Calculated properties

With r2SCAN, we obtain for Hf3SnO8 [Fmm2] (remark: doubtful: the cell's symmetry or starting geometry may have kept it from a lower structure) a mass density of 9.750 g/cm^3, an average nearest-neighbour interatomic distance of 2.026 Å and a mean interatomic distance between tin and its 4 nearest neighbouring atoms of 1.981 Å.